Simulation summary

Calculations on ErScAuGa intermetallic [No. 216] with r2SCAN yield a net magnetic moment μ of 0.73 μ_B/atom.
Calculations on bcc Ti with EAM (force field) (remark: doubtful: the cell is unstable against strain in DFT) yield an arithmetic mean of the Voigt and Reuss shear moduli of 30.45 GPa, an E_VRH of 83.81 GPa, a single-crystal elastic constant C11 of 120.1 GPa, a single-crystal elastic constant C12 of 109.2 GPa and a single-crystal elastic constant C44 of 77.30 GPa. When it is measured, the shear modulus is 15.3 GPa (β (bcc), 1273 K, average computed from measured single-crystal constants). When Ti (hcp, P63/mmc) is measured, the Young's modulus is 106 GPa.
Calculations on SnWO5 (tin tungsten oxide) [No. 31] with PBEsol yield a cell volume per atom of 14.1 Å^3/atom.
With r2SCAN+rVV10, we obtain for Ge5SiN8 [R-3m] (+2% biaxial strain in the (0001) plane) (remark: doubtful: it includes the strain energy of another functional's geometry) an energy relative to the unstrained structure of 13.09 meV/atom.
Calculations on ZrWS4 (zirconium tungsten sulfide) [No. 10] with rev-vdW-DF2 yield a S-site bond length averaged over the 3 nearest neighbours of 2.495 angstrom.
Calculations on InScO3 [R3c] with HSE06 yield a calculated minimum direct band gap of 4.188 eV.
Calculations on ThGeSe [No. 139] (+1.2% uniaxial strain along [100]) with r2SCAN (remark: doubtful) yield a density of electronic states g(E) within roughly 0.2 eV on either side of the Fermi level of 0.143 states/eV per atom.
With PBEsol, we obtain for CaF2-type CoSi2 (-1.5% biaxial strain in the (110) plane) a density of electronic states g(E) within roughly 0.2 eV on either side of the Fermi level of 0.335 states/eV per atom, an average electron speed at the Fermi level of 7.515 10⁵ m/s, an energy relative to the unstrained structure of 6.414 meV/atom and a mean in-plane normal stress in the tension-positive convention of -5.542 GPa.